First-principles data

GaAlTe2Se (space group Cmc2_1)
functional: DFT (LDA)
mixing energy relative to GaAlSe3 and GaAlTe3 in the Cmc21 structure: 8.061 meV atom⁻¹